Calculated properties

MgTaNbO₆ (P4̄2₁m, no. 113) (uniaxially strained by -2.4% along [001], zero transverse strain) was studied in DFT (r2SCAN) (remark: without LO-TO splitting), where its highest optical phonon frequency at Γ equals 900 1/cm. Ru₃Si (Fm3̄m, no. 225) was studied in PET-OMat-S (machine-learned potential) (remark: without LO-TO splitting), where its highest optical phonon frequency at Γ equals 229 1/cm. Within DFT (PBE), SrPbNb2O6 (P4/mmm) (+2% biaxial strain in the (001) plane) is found to have a volume per atom of 13.9 Å³/atom. antiperovskite Cr₃PtN (nonmagnetic calculation) was studied in WC, where its density of states N(E) averaged over approximately EF ± 0.4 eV equals 1.310 states/eV per atom.